Calculated properties

DFT (r2SCAN) predicts that LaNbSi3 (P63/mmc) has a magnitude of e²qQ/h at the Nb site of 42.6 MHz, a highest pure quadrupole resonance frequency of niobium of 7.10 MHz, a main component Vzz of the EFG tensor at Si of -1.48 ×10²¹ V/m² and an EFG asymmetry (Si) of 0.92.
r2SCAN+U predicts that Mg30CoCrO32 (P4/mmm) has a magnitude of e²qQ/h at the Cr site of 3.85 MHz and a highest pure quadrupole resonance frequency of chromium of 1.92 MHz.
r2SCAN+rVV10 gives C11H10ClN3O (P-1) a magnitude of e²qQ/h at the Cl site of 68.9 MHz and a highest pure quadrupole resonance frequency of chlorine of 34.5 MHz.
r2SCAN+U gives AcNiTcO6 (P312) a magnitude of e²qQ/h at the O site of 1.80 MHz and a highest pure quadrupole resonance frequency of oxygen of 0.526 MHz.